Computed values

DFT-r2SCAN predicts that tetragonal RbKCu$_{2}$C$_{4}$ (space group P$\bar{4}$m2) (2 GPa) has a volume of 21.2 A^3/atom. DFT-PBEsol gives tetragonal Pb$_{2}$CdSnTe$_{4}$ (space group P4/mmm) (P4mm ordering, 57% unlike pairs) (remark: doubtful) an electronic DOS in a window of about ±0.4 eV centered on the Fermi energy of 0.180 states/eV per atom.